Calculated properties

thermal ALD of CuAl2 on Al/Cu-terminated θ-CuAl2(101) from Cu(dmap)2, then Al(CH3)3, then H2 (doses: 10 Pa for 2 s then 100 Pa for 10 s then 100 Pa for 10 s, with 5 s purges, dmap: 1-dimethylamino-2-propoxide) was studied in a mean-field microkinetic model on RPBE//rev-vdW-DF2 (worse than guessing on published processes) (remark: this model missed its lab check; the precursor already loosens a ligand as it lands; the model has no sink for the precursor's carbon, so any that stays limits growth; saturation is unsure, as dense layers rebuild the surface; no growth of CuAl2, with solid Al2O3 favoured; that may be false, as this functional puts deposition too far uphill), where its net Al deposition per ALD cycle at 200 °C equals 0.014 atoms/nm² and its net Cu deposition per ALD cycle at 200 °C equals 0.034 atoms/nm².

thermal ALD of NiAl on Al-terminated NiAl(100) from Ni(tmeda)Cl2, then AlI3, then H2 (doses: 10 Pa for 2 s then 100 Pa for 10 s then 100 Pa for 10 s, with 5 s purges, tmeda: tetramethylethylenediamine) was studied in a mean-field microkinetic model on rev-vdW-DF2 (worse than guessing on published processes) (remark: this model missed its lab check; growth from the precursor alone may be false; the precursor already loosens a ligand as it lands; the model has no sink for the precursor's carbon, so any that stays limits growth; self-limited growth, off the film's composition), where its net Al deposition per ALD cycle at 300 °C equals 0.00 atoms/nm², its net Ni deposition per ALD cycle at 300 °C equals 0.79 atoms/nm², its net Al deposition per ALD cycle at 400 °C equals 0.00 atoms/nm² and its net Ni deposition per ALD cycle at 400 °C equals 1.8 atoms/nm².

Within a mean-field microkinetic model on optB88-vdW//rev-vdW-DF2 (worse than guessing on published processes), thermal ALD of RuAl on Al/Ru-terminated RuAl(110) from Ru(tmm)(CO)3, then AlH3(N(CH3)3) (doses: 10 Pa for 2 s then 100 Pa for 10 s, with 5 s purges, tmm: trimethylenemethane) (remark: this model missed its lab check; the model has no sink for the precursor's carbon, so any that stays limits growth; the cycles deposit an excess of the co-reactant's metal, off the film's composition, with solid Al4C3 favoured; the co-reactant alone keeps depositing its own metal) is found to have a net Al deposition per ALD cycle at 200 °C of 1.3e+07 atoms/nm² and a net Ru deposition per ALD cycle at 200 °C of 1.5 atoms/nm².

Within a mean-field microkinetic model on optB88-vdW//rev-vdW-DF2 (worse than guessing on published processes), thermal ALD of Ni2Al3 on Al-terminated Ni2Al3(10-11) from NiCp(NO), then Al(CH3)3 (doses: 10 Pa for 2 s then 100 Pa for 10 s, with 5 s purges) (remark: this model missed its lab check; growth from the precursor alone may be false; the model has no sink for the precursor's carbon, so any that stays limits growth; no growth of Ni2Al3, with solid C favoured; that may be false, as this functional puts deposition too far uphill) is found to have a net Al deposition per ALD cycle at 200 °C of 0.00 atoms/nm², a net Ni deposition per ALD cycle at 200 °C of 0.00 atoms/nm², a net Al deposition per ALD cycle at 300 °C of 0.00 atoms/nm² and a net Ni deposition per ALD cycle at 300 °C of 0.00 atoms/nm².

thermal ALD of IrAl on Al/Ir-terminated IrAl(110) from Ir(acac)3, then Al(CH3CH(CH2)CH3)3 (doses: 10 Pa for 2 s then 100 Pa for 10 s, with 5 s purges, acac: acetylacetonate) was studied in a mean-field microkinetic model on r²SCAN+rVV10//rev-vdW-DF2 (worse than guessing on published processes) (remark: this model missed its lab check; the model has no sink for the precursor's carbon, so any that stays limits growth; no growth of IrAl, with solid Al2O3 favoured; that may be false, as this functional puts deposition too far uphill; not yet steady), where its net Al deposition per ALD cycle at 300 °C equals 0.080 atoms/nm².

Within a mean-field microkinetic model on RPBE//rev-vdW-DF2 (worse than guessing on published processes), thermal ALD of ZrAl3 from ZrF4 followed by AlCl3 and then H2 on the Al-terminated D023 ZrAl3(110) surface (doses: 10 Pa for 2 s then 100 Pa for 10 s then 100 Pa for 10 s, with 5 s purges) (remark: this model missed its lab check; no growth of ZrAl3; that may be false, as this functional puts deposition too far uphill; not yet steady) is found to have a net Al deposition per ALD cycle at 200 °C of -0.029 atoms/nm² and a net Zr deposition per ALD cycle at 200 °C of -0.0086 atoms/nm².

Within a mean-field microkinetic model on optB88-vdW//rev-vdW-DF2 (worse than guessing on published processes), thermal ALD of CoAl on Al/Co-terminated CoAl(110) from Co(EtCp)2, then AlH3(N(CH3)3) (doses: 10 Pa for 2 s then 100 Pa for 10 s, with 5 s purges) (remark: this model missed its lab check; the model has no sink for the precursor's carbon, so any that stays limits growth; the cycles deposit an excess of the co-reactant's metal, with solid AlN favoured; the co-reactant alone keeps depositing its own metal) is found to have a net Al deposition per ALD cycle at 100 °C of 1.4e+06 atoms/nm², a net Co deposition per ALD cycle at 100 °C of 0.00 atoms/nm² and a net Co deposition per ALD cycle at 300 °C of 0.00 atoms/nm².

Within a mean-field microkinetic model on rev-vdW-DF2 (worse than guessing on published processes), thermal ALD of TiAl on Al-terminated γ-TiAl(110) from TiCpCl3, then Al(C2H5)3 (doses: 10 Pa for 2 s then 100 Pa for 10 s, with 5 s purges) (remark: this model missed its lab check; the model has no sink for the precursor's carbon, so any that stays limits growth; no growth of TiAl, with solid TiC favoured; that may be false, as this functional puts deposition too far uphill; not yet steady) is found to have a net Al deposition per ALD cycle at 200 °C of 0.011 atoms/nm² and a net Ti deposition per ALD cycle at 200 °C of 0.00 atoms/nm².